Comparing methods with experiment: cohesive energy

orthorhombic SnS (Pnma): calculated: r2SCAN 3.58 eV/atom; AFQMC on cohesion (with the RPA's size correction) 3.768 eV/atom; PBE 3.57 eV/atom | lab: 682 kJ/mol, or 3.53 eV per atom (heats of formation)
hexagonal LaBr3 (P63/m): calculated: r2SCAN+rVV10 4.47 eV/atom; PBE 4.11 eV/atom; r2SCAN 4.28 eV/atom | lab: 4.32 eV per atom (heats of formation)
β-Sn (I41/amd): calculated: r2SCAN 3.13 eV/atom; PBE 3.13 eV/atom; the RPA on formation and cohesion (on r2SCAN's orbitals) 3.27 eV/atom | lab: 3.12 eV per atom (heats of formation); 301.3 kJ/mol, or 3.123 eV per atom (0 K); 3.13 eV per atom; 3.14 eV per atom (0 K)
SbF3 (Ama2): calculated: r2SCAN+rVV10 3.87 eV/atom; diffusion Monte Carlo, on the r2SCAN+rVV10 structure 3.8 eV/atom; r2SCAN 3.78 eV/atom | lab: 3.66 eV per atom (heats of formation); 352 kcal/mol, or 3.82 eV per atom (298 K)
Os (P63/mmc): calculated: PBE 8.41 eV/atom; r2SCAN+rVV10 8.6 eV/atom; r2SCAN 8.12 eV/atom | lab: 787 kJ/mol, or 8.16 eV per atom (sublimation enthalpy to atoms)
IrO2 (P42/mnm): calculated: RPA, on the r2SCAN structure 4.85 eV/atom; PBE 5.32 eV/atom; r2SCAN 5.22 eV/atom | lab: 4.6736 eV per atom (tetragonal, 0 K)
FeI2 (P-3m1): calculated: r2SCAN 2.72 eV/atom; r2SCAN+rVV10 2.92 eV/atom; PBE 2.61 eV/atom | lab: 2.47 eV per atom (heats of formation)
PbO (P4/nmm): calculated: r2SCAN+rVV10 4.25 eV/atom; PBE 4.13 eV/atom; r2SCAN 4.08 eV/atom | lab: 3.4214 eV per atom (red, 0 K)